Calculated properties

r2SCAN meta-GGA gives Al3InP3Sb (Pmm2, No. 25) (uniaxial [001] strain of +2%) an electron effective mass of 0.31 mₑ. DFT (PBEsol) gives CdLi2SiS2Se2 (Cc, No. 9) (under biaxial strain of -1.5% in the (001) plane) an electron effective mass of 0.22 mₑ. SCAN+rVV10 gives AlAgSiTe4 (I-4, No. 82) (uniaxial [001] strain of +0.8%) an electron effective mass of 0.45 mₑ. r2SCAN meta-GGA predicts that ordered MgTe0.2Se0.8 (Immm, No. 71) (under biaxial strain of +1% in the (100) plane) (remark: doubtful) has an electron effective mass of 0.30 mₑ. r2SCAN meta-GGA predicts that Cd5Hg3S8 (P3m1) (+1.6% biaxial strain in the (11-20) plane, other dimensions held) has an electron effective mass of 0.09 mₑ. rev-vdW-DF2 gives CdPO2F (P2_1/m, No. 11) an electron effective mass of 1.52 mₑ. DFT (PBEsol) predicts that chalcopyrite copper aluminum diselenide (I-42d, No. 122) (uniaxial [001] strain of +0.5%) has an electron effective mass of 0.11 mₑ. r2SCAN-L gives Mg2As2O7 (P-1) an electron effective mass of 0.45 mₑ.